First-principles data

With DFT (PBEsol), we obtain for a (10-10)-oriented ZrPo surface in P63/mmc (6.5 Å film) a surface energy of 0.42 J/m2.
With MS-B86bl, we obtain for a (0001)-oriented AuCo2Sc4 surface in R-3m (7.1 Å film) a calculated band gap of 0.00 eV.